Simulation summary

We ran DFT (PBEsol) on Ca2NiPd11Ta2 (I4/mmm) and found that its formation energy from the elements is -0.49 eV per atom. We ran r2SCAN+rVV10 on the point defect V(Ge) (q = 0) in GeMoO4 (I41md) (24-atom host supercell, chemical potentials taken from the elemental phases) (remark: doubtful: it includes the strain energy of another functional's geometry) and found that its formation energy is 2.79 eV. When the (100) surface of CaCuSn (P4/nmm) (11.1 Å film) is calculated with r2SCAN meta-GGA, the calculated band gap is 0.00 eV. When G-phase Al16Ni7Ti6 is calculated with DFT-LDA (remark: doubtful: it includes the strain energy of another functional's geometry), the formation energy from the elements is -0.59 eV per atom. When a slab model of the (010) surface of GaIrLaY (around 10 Å in thickness, indices relative to the ordered structure's axes) is calculated with DFT (PBEsol), the vacuum work function is 3.01 eV. When a (001) slab of ordered InP0.2As0.8 (I4/mmm) (film thickness 14.0 Å) is calculated with optPBE-vdW, the DOS near EF (about ±0.2 eV) is 0.586 states/eV per atom. When ordered Si2Se0.75S0.25 (Cm) is calculated with HSE06 hybrid DFT, the calculated band gap is 0.58 eV. We ran r2SCAN meta-GGA on CrF6Mg (R-3) and found that its lattice parameter a is 5.022 Å and its lattice constant c is 13.20 Å. Experiment gives it a = 5.091 Å (LiSbF6 type). When the point defect Bi(Y) (site 2 of 2) in MnO6SnY2 (R3) (1-in-8 replacement) is calculated with r2SCAN meta-GGA, the net spin magnetic moment per cell is 20 Bohr magnetons and the largest local magnetic moment (spin contribution) is 4.139 Bohr magnetons. We ran DFT (PBEsol) on a (010) slab of Sn5SrTe6 (C2/m) (film thickness 20.2 Å) and found that its E_vac − E_VBM is 4.67 eV. We ran r2SCAN meta-GGA on BaCrS3 (P63/mmc) and found that its net spin moment is 0.41 Bohr magnetons per atom. We ran DFT (PBEsol) on Ag substituting for Cu (5-fold site) in CaCu2As2 (Cmme) (1 in 12) and found that its DOS near EF (about ±0.4 eV) is 0.268 states/eV per atom. We ran r2SCAN meta-GGA on a (101) slab of Cr3Mn4 (I4/mmm) (film thickness 8.2 Å) and found that its DOS near EF (about ±0.2 eV) is 1.185 states/eV per atom. We ran r2SCAN meta-GGA on Cd3Pb5Se4Sn2Te6 (C2) and found that its calculated band gap is 0.29 eV. We ran evGW0@PBEsol on a (001) slab of B1 potassium bromide (film thickness 13.1 Å) (remark: doubtful) and found that its calculated band gap is 7.60 eV. As measured, bulk KBr (Fm-3m) has a band gap of 7.4 eV. We ran SOGGA on the point defect I(Te) in Ni2TeY5 (Fmmm) (1-in-4 replacement) and found that its substitution energy E_sub is 0.96 eV.